K₄PtTe₂ [R3̄m, No. 166] by r2SCAN+rVV10 → static dielectric constant 6.9
LuCuCd2Se4 [R3m] by HSE06 → calculated direct gap Eg^dir 1.62 eV
AgPb₃BiTe₅ [R3m, No. 160] by r2SCAN+rVV10 → net magnetic moment μ 0.00 μ_B/atom
ZnSb2O4 [P42/mbc] by r2SCAN with independent particles and HSE06's gap → independent-particle electronic dielectric constant 4.42, constringence 18.6, difference in optical absorption threshold between polarizations 0.09 eV, absorption coefficient at 589 nm 0.00 per μm
RbRhP [P4/nmm, No. 129] by phonons alone in PBEsol, at 300 K → electron λ_mfp(300 K) 10.1 nm
Y₂O₂(CN₂) [P3̄m1, No. 164] by r2SCAN → ΔHf -2.40 eV per atom
ilmenite-type LiNbO3 [R-3] by PBEsol → crystallographic density Dx 4.45 g cm⁻³; vs expt.: LiNbO3 (trigonal 3m, R3c): density = 4.64 g/cm³ (single crystal)
PdAu₄ [I4/m, No. 87] by r2SCAN → crystallographic density Dx 17.54 g cm⁻³, energy above the lowest-energy combination of other phases -2 meV atom⁻¹, cohesive energy per atom 3.64 eV per atom, density of states at the Fermi level 0.29 per eV per atom